Computed values

Task: estimate the RPBE on r2SCAN+rVV10 geometries result for a metal-ferroelectric-metal stack of (001)-oriented Pca2_1 Hf$_{0.5}$Zr$_{0.5}$O$_2$ and Mo(001) electrodes at zero bias (8 cation planes thick, ordered alloy, bcc Mo strained to fit the film, abrupt single-domain model, polarization counted from cubic fluorite) (remark: the same calculation in r2SCAN+rVV10 missed its lab check; the electrode is strained by up to 5.6%; includes any change in the interface's bonding).
Answer: ferroelectric modulation of the electron barrier height (polarisation away from minus towards the electrode) -0.41 eV